Computed values

vdW-DF2 run on Co1 Ge2 Ir1 (110) surface [P4/mmm], film 4.1 angstroms in thickness finished: total magnetic moment per atom = 0.2 μB per atom
DFT-PBEsol run on barium metatantalate (BaTa2O6) [C2/m], (010)-oriented surface, film 7.8 angstroms in thickness finished: electron affinity = 2.5 eV
DFT-PBEsol run on TiAgIn, (11-20) film, about 9 Å thick, with Hg for the outermost Ag finished: work function = 4.4 eV
PBEsol+DMFT run on MoIr3 [P63/mmc] finished: maximum long-time d-shell magnetic moment in the paramagnetic phase = 0.077 Bohr magnetons, largest unscreened (instantaneous) d-shell local moment = 1.753 Bohr magnetons